DFT (PBE) predicts that Li3Ca3SbP2 [P-62m] has a ΔEf of -1.0 eV/atom.

r2SCAN+D4 predicts that triclinic Cl5 O1 P1 [P-1] has a crystal density of 2.02 g/cm³ and an E_hull (compound itself excluded from the hull) of 18 meV per atom.

DFT (r2SCAN) predicts that cubic In1 Ni2 Y1 [Fm-3m] has a ΔEf of -0.4 eV/atom.

DFT (r2SCAN) predicts that Nb4MnB5 [Cmcm] has a mean atomic volume of 11 A^3/atom.

r2SCAN+rVV10 gives tetragonal Co1 K1 S2 [I-4m2] a magnetization M of 0.0 μB per atom.

r2SCAN+D4 gives tetragonal Au1 Cl1 [P42/ncm] a magnetization M of 0.0 μB per atom.

DFT (r2SCAN) predicts that Cs2Sr2(O2)3 [P63/m] has a mean atomic volume of 25 A^3/atom.

hybrid DFT (HSE06) predicts that rhombohedral Ge2 I2 Te1 [R-3m] has a calculated minimum direct band gap of 1.64 eV.

DFT (r2SCAN) gives orthorhombic Ag1 As2 Cs2 O7 [Imm2] an E_hull (compound itself excluded from the hull) of 18 meV per atom.

DFT (r2SCAN) gives monoclinic Ba2 O6 Sr1 Te1 [C2/m] a ΔEf of -2.6 eV/atom.

DFT (PBE) gives perovskite RbCaH3 a crystal density of 2.28 g/cm³, an E_hull (compound itself excluded from the hull) of 18 meV per atom and a crystal binding energy relative to isolated atoms of 2.28 eV/atom.

r2SCAN+U gives tetragonal Cs1 F6 Fe1 Ni1 [P-4m2] a ΔEf of -2.7 eV/atom.

DFT (r2SCAN) gives orthorhombic B2 Hf1 Os2 [Fddd] a magnetization M of 0.0 μB per atom.

DFT (r2SCAN) predicts that tetragonal C1 Sn2 Th3 [P4/mbm] (spin polarization neglected) has an elastic shear modulus of 41 GPa and a Young's modulus of elasticity of 107 GPa.

DFT (r2SCAN) gives KNaPd2H6 [Fm-3m] a mean atomic volume of 10 A^3/atom.

DFT (PBE) gives rhombohedral F6 K1 V1 [R-3m] a ΔEf of -2.9 eV/atom.

DFT (PBE) gives hexagonal Lu1 Ni5 [P6/mmm] a crystal density of 9.70 g/cm³, an E_hull (compound itself excluded from the hull) of -14 meV per atom, a crystal binding energy relative to isolated atoms of 4.98 eV/atom and a DOS at EF of 0.87 per eV per atom.

DFT (r2SCAN) predicts that CoMnS2 [R-3m] has a mean atomic volume of 16 A^3/atom.

r2SCAN+rVV10 predicts that trigonal Ba2 Ra1 Sb2 [P-3m1] has a mean atomic volume of 45 A^3/atom.

LAK predicts that hexagonal Li1 Sb1 Sr1 [P63/mmc] has a magnetization M of 0.0 μB per atom.

DFT (PBE) gives tetragonal N5 Ta4 [I4/m] a ΔEf of -1.1 eV/atom.

r2SCAN+rVV10 predicts that rhombohedral Cd4 K1 P3 [R-3m] has a crystal density of 5.02 g/cm³, an E_hull (compound itself excluded from the hull) of -32 meV per atom and a crystal binding energy relative to isolated atoms of 2.40 eV/atom.

DFT (r2SCAN) predicts that hexagonal Mn3 Ru1 Sc2 [P63/mmc] has a ΔEf of -0.3 eV/atom.

DFT (r2SCAN) gives orthorhombic Co3 Ge1 Si2 [Pmc21] a calculated minimum direct band gap of 0.20 eV.